Computed values

Task: estimate the HSEsol result for the zinc–yttrium complex (ZnAl–YAl) in alpha-Al2O3 [R-3c] (most favourable atomic arrangement for each defect charge) (remark: the supercell may bias an open shell's anisotropy; not checked against measurements).
Answer: lowest principal elastic dipole moment at charge +1 and EF = Ev (positive sign: defect expands the lattice) 26.1 eV, intermediate principal value of the elastic dipole tensor (positive = expansive) for charge state +1, Fermi level at the VBM 29.8 eV and largest elastic dipole eigenvalue at charge +1, Fermi energy at the valence-band maximum (positive if the lattice expands) 35.3 eV

Task: estimate the rev-vdW-DF2//r2SCAN+rVV10 result for the removal of one surface atom as SiI2(g) on I adsorbed on clean Si(111)-2×2 (adatom and rest-atom structure), 2.6 atoms/nm² (cell area 1.53 nm²) (remark: not checked against measurements; a rebuilt layer, which a real surface needn't reach; an upper bound).
Answer: removal energy at the easiest site found, with any ligands taken from the surface 4.54 eV

Q: What does r²SCAN give for Ru [P63/mmc] (in tension along [2-1-13], other stresses relaxed) (remark: past the first instability in r2SCAN)?
A: The minimum acoustic wave modulus ρv_min² (7.5% strain in tension) is 84.8 GPa and the minimum acoustic wave modulus ρv_min² (10% strain in tension) is 22.2 GPa.

Q: What does optB88-vdW//rev-vdW-DF2 give for the reaction Al(N(CH3)2)2* → Al(N(CH3)2)* + N(CH3)2* on Al/Cu-terminated θ-CuAl2(101) (remark: this method puts whole depositions too far uphill)?
A: The ΔE_rxn (species adsorbed separately) is -0.08 eV.

Task: estimate the r²SCAN result for an O atom (bonded to 2 Ga and 1 Zn; 2.68 Å from the defect) at an O vacancy holding one H (charge -1; as H on metal; the missing O was bonded to 1 Ga and 3 Zn; nearest metals Ga at 1.7 Å, Zn at 1.9 Å, Zn at 2.1 Å, Zn at 2.3 Å and Ga at 3.5 Å) in amorphous Ga-Zn oxide (Ga:Zn = 1:2) (remark: such values missed their lab check; a learned potential made the glass; metals trap two of the electrons, and in HSE06 such forms are almost never as stable as charge +1).
Answer: ¹⁷O C_Q 5.37 MHz and EFG tensor asymmetry 0.70

Task: estimate the rev-vdW-DF2 result for an adlayer of tmeda on Al-terminated NiAl(100) (1.49 nm² cell, tmeda: tetramethylethylenediamine).
Answer: work function at a coverage of 0.7 per nm² 2.94 eV, layer-averaged Bader charge of the adsorbates at a surface density of 0.7 nm⁻² -0.36 e, work function at a coverage of 1.3 per nm² 2.12 eV, layer-averaged Bader charge of the adsorbates at a surface density of 1.3 nm⁻² -0.44 e, work function at a coverage of 2.7 per nm² 1.88 eV and layer-averaged Bader charge of the adsorbates at a surface density of 2.7 nm⁻² -0.24 e

Q: What does G0W0@ωB97X-D3(BJ)//ωB97X-D3(BJ) give for gaseous RuF3Cl (name: chlorotrifluororuthenium) (remark: not checked against measurements; a ground state's spin is unsure)?
A: The ionization energy of occupied level 25, counted from the highest, degenerate levels grouped is 36.6 eV.

Task: estimate the r²SCAN result for Ir interstitial in a-ZnSnO3 (EF halfway between the valence and conduction band edges) (remark: not checked against measurements; a learned potential made the glass).
Answer: q of the most stable charge state 3 e

Task: estimate the r²SCAN result for interstitial O near the interface of HfO2 on GaN(0001) (1.0 Å into the amorphous HfO2 from interface 1, the Ga face, (0001), of GaN against HfO2, bonded to 2 Ga + 1 N at charge +2, bonded to 1 Ga + 2 Hf at charge -2) (remark: one site in one model; includes a wider rearrangement of the stack; the defect moves or rebonds away from this site; not converged with the cell's size; the same calculation in HSE06 missed its lab check).
Answer: thermodynamic charge transition level ε(0/-2) referenced to the GaN valence band maximum 0.35 eV

Task: estimate the r2SCAN+rVV10//rev-vdW-DF2 result for the reaction cyclo[CCHCHCHCH]* → CHCHCHCHC* on Si/Ti-terminated C54-TiSi2(131) (axes a < b < c) (remark: not checked against measurements).
Answer: ΔE_rxn (species adsorbed separately) 0.42 eV

Q: What does r2SCAN+rVV10 give for a neutral Si atom on As's site in clean AlAs (110) (surface supercell of 1.36 nm²) (remark: includes a rearrangement of the surface)?
A: The net Bader charge on the Si atom in the second atomic layer is -2.12 e.

Q: What does HSE06-D3(BJ)//r2SCAN+rVV10 give for the etch step SF4(g) → F (on 1 Mg) + SF3 (on 2 Mg and 1 O), with the surface's Mg-O parted (SF4 breaking its S-F bond) on bare MgO(100) slab (in-plane cell area of 1.41 nm²) (remark: not checked against measurements; a barrierless path may exist; the path starts from an adduct; the saddle covers only a later part of the step; the saddle covers only part of the step)?
A: The reverse activation barrier is 0.17 eV.